First-principles data

Within PET-OMat-S (machine-learned potential), NbV<sub>2</sub>C (space group Cmcm) is found to have a compression modulus of 247 GPa.

Within GGA-PBEsol, In4GaAs3Sb2 (space group R3m) is found to have a compression modulus of 50 GPa.

Within GGA-PBEsol, MgCdV<sub>2</sub>O<sub>7</sub> (space group C2) is found to have a compression modulus of 95 GPa.

Ga<sub>7</sub>P<sub>5</sub>Sb<sub>2</sub> (space group R3m) was studied in GGA-PBEsol, where its compression modulus equals 70 GPa.

Within MACE-MPA-0 (machine-learned potential), Fe3PbSn2 (space group P6/mmm) (remark: not the ground state) is found to have a compression modulus of 102 GPa.

HfZrC (space group Pmn21) was studied in GGA-PBEsol, where its compression modulus equals 174 GPa.

Within EAM (force field), Co2AlNi2 (space group C2/m) is found to have a compression modulus of 130 GPa.

TiV<sub>2</sub>Rh<sub>9</sub> (space group P-3m1) was studied in MACE-MPA-0 (machine-learned potential), where its compression modulus equals 249 GPa.